Simulation summary

Crystal; Space group; System; Method; Remark; Substitutional energy [eV]
stannite Cu₂ZnGeTe₄; -; tin replacing zinc (Sn(Zn)), 1 in 4; r2SCAN; doubtful; 1.51
B1 InAs; -; zirconium replacing indium (Zr(In)), 1 in 16; HSE06; doubtful: it includes the strain energy of another functional's geometry; -2.00
Nb5Si2P; Fmmm; Ge substituting for Si, 1 in 8; r2SCAN; -; 0.67
ScHf5C6; C2/m; V substituting for Hf (site 1 of 3), 1 in 20; r2SCAN; -; 1.50
La2BiO2; I4/mmm; H substituting for O, 1 in 10; r2SCAN; -; 4.48
YAuSi; P31m; Ag substituting for Au, 1 in 9; PET-OMAD-S (machine-learned potential); -; 0.56
WC-type MoC; -; gold replacing molybdenum (Au(Mo)), 1 in 18; MACE-MPA-0 (machine-learned potential); -; 4.20
Rh2Ni2AsP; P4mm; Pt substituting for Rh (next to 1 P), 1 in 8; vdW-DF-C09; doubtful: it includes the strain energy of another functional's geometry; 0.79
GaAl₃P₂As₂; Cmm2; tin replacing gallium (Sn(Ga)), 1 in 4; PET-OMat-S (machine-learned potential); -; 0.95
Nb₂Mn₃Pt intermetallic; R-3m; silver replacing platinum (Ag(Pt)), 1 in 4; r2SCAN+rVV10; -; 2.59
CsHg₂InSe₄ (cesium mercury indium selenide); I222; arsenic replacing selenium (As(Se)), 1 in 16; MACE-MPA-0 (machine-learned potential); -; 1.36
AgGaSeTe; I2₁2₁2₁; arsenic replacing tellurium (As(Te)), 1 in 8; PET-MAD-S 1.6+D3(BJ) (machine-learned potential); -; 0.57
cubic Hf₃N₄; I-43d; palladium replacing hafnium (Pd(Hf)), 1 in 12; TM; doubtful: it includes the strain energy of another functional's geometry; 7.92
Ta₃W₁₃ intermetallic; Amm2; hafnium replacing tantalum (Hf(Ta)) (next to 2 Ta and 6 W), 1 in 6; MACE-MPA-0 (machine-learned potential); -; 0.48
Be₃HgZn₂Te₆ (beryllium mercury zinc telluride); P3m1; chlorine replacing tellurium (Cl(Te)) (next to 3 Be and 1 Zn), 1 in 18; LDA; doubtful: it includes the strain energy of another functional's geometry; 0.80
Zr₅Sn₃P (zirconium tin phosphide); P6₃/mcm; antimony replacing tin (Sb(Sn)), 1 in 12; HSE06; -; -0.57